First-principles data

- TiZrCa2O6 in I4/m, no. 87: r2SCAN meta-GGA (remark: doubtful: it includes the strain energy of another functional's geometry) enthalpy of formation -3.51 eV atom⁻¹